Crystal; Symmetry; Functional; Real permittivity ε′ at 633 nm; Imaginary dielectric function ε2(633 nm)
Pd3PtCu4; P4/mmm; DFT-r2SCAN; -8.4; 16
Sn2Se2S; Immm; r2SCAN+rVV10; 9.3; 13
Zr6AgSb2; P-62m; DFT-r2SCAN; 2.4; 21
La2YScBi4; P2/m; r2SCAN+rVV10; 9.5; 14
Sc4AsSe3; I4/mmm; DFT-r2SCAN; 0.29; 2.4
Cu6Zn8Al; R-3; DFT-r2SCAN; -11; 14
NiPd4Ag; P4/mmm; DFT-r2SCAN; -12; 17
Nb6SbTe; Pm-3; DFT-r2SCAN; 7.6; 36